First-principles data

## LaRh2Zn2 [I4/mmm]
DFT (PBE) results
calculated band gap E_g: 0.00 eV

## KAs4O6I [P6/mmm]
hybrid DFT (HSE06) results
calculated band gap E_g: 3.63 eV